Simulation summary

We ran SCAN on a neutral lead-site vacancy (site 2 of 2) in Cd1 Pb4 S5 [Immm, no. 71] (pure-element reservoirs, 30-atom supercell) (remark: doubtful: it includes the strain energy of another functional's geometry) and found that its energy of formation is 2.5 eV.

When a neutral scandium-site vacancy (site 1 of 3) in Al1 N6 Sc5 [Pmmm, no. 47] (pure-element reservoirs, 48-atom supercell) is calculated with SevenNet-l3i5 (machine-learned potential), the energy of formation is 7.7 eV.

When the neutral hydrogen interstitial in Ga2 Pt3 Sr1 [P6/mmm, no. 191] (pure-element reservoirs, 36-atom supercell) is calculated with r2SCAN+SOC (remark: doubtful: it includes the strain energy of another functional's geometry), the energy of formation is 0.3 eV.

In experiments on GeSe2 (amorphous), the optical gap is 2.24 eV (298 K, approximate). When cristobalite-like GeSe2 [I-42d, no. 122] is calculated with r2SCANh, the calculated largest energy gap near the Fermi level is 2.280 eV and the calculated energy gap between occupied and unoccupied states is 2.280 eV.

When a bromine atom occupying an oxygen lattice site (4-fold site) in α-Zn3V2O8 (1-in-16 replacement) is calculated with PBEsol, the ΔE_sub is 3.6 eV.

When a neutral platinum-site vacancy (site 3 of 5) in Mn1 Nb1 Pt14 [P4/mmm, no. 123] (32-atom supercell) is calculated with HISS, the DOS near E_F (about ±0.4 eV) is 0.473 states/eV per atom, the spin polarization P close to the Fermi level is -28.91 % and the max. atomic spin moment m_s is 4.462 Bohr magnetons.

We ran r²SCAN on a Cd1 K2 S4 Sn1(100) slab [I-4, no. 82] (10.9 Å thick layer) and found that its specific surface energy is 0.3 J/m².

When a Cu1 Ti1 Zr2(110) slab [P4/mmm, no. 123] (10.8 Å thick layer) is calculated with PBEsol+SOC, the vacuum work function is 3.9 eV.

We ran PBEsol on Ir1 Ni2 Rh1 [I-4m2, no. 119] and found that its frequency of the lowest Γ-point optical mode (negative values denote imaginary frequencies) is 169.3 cm⁻¹.

When Al1 In8 [I4/mmm, no. 139] is calculated with PET-MAD-S 1.6 (machine-learned potential), the single-crystal elastic constant C11 is 41.67 GPa, the single-crystal elastic constant C12 is 38.49 GPa, the single-crystal elastic constant C13 is 36.08 GPa, the single-crystal elastic constant C33 is 49.33 GPa and the single-crystal elastic constant C44 is 3.40 GPa.

We ran MACE-MPA-0 (machine-learned potential) on a Ga1 Mn1 Pd2(100) slab [I4/mmm, no. 139] (7.9 Å thick layer) and found that its specific surface energy is 1.3 J/m².

We ran HSE06 on a Cs2 F4 V1(100) slab [I4/mmm, no. 139] (10.6 Å thick layer) (remark: not the ground state) and found that its max. atomic spin moment m_s is 2.452 Bohr magnetons.

We ran HSE06 on Al6 Co1 Cu2 Ru1 [P3m1, no. 156] and found that its DOS near E_F (about ±0.4 eV) is 0.306 states/eV per atom.

When a sheet of Br6 In1 Rh1 [C2, no. 5] (1-layer-thick film) is calculated with r2SCAN+rVV10, the hole effective mass m_h* harmonically averaged over directions is 5.827 mₑ.

When Pt2TeSe3 [Pmc21] is calculated with PBEsol, the mean interatomic distance between selenium and its 3 nearest neighbouring atoms is 2.536 angstrom.

When a neutral tin-site vacancy (site 4 of 4) in ordered Sn0.4Ge0.6 [Cm, no. 8] (supercell of 30 atoms, under tin-rich conditions) is calculated with HSE06 (remark: doubtful: it includes the strain energy of another functional's geometry), the energy of formation is 3.1 eV.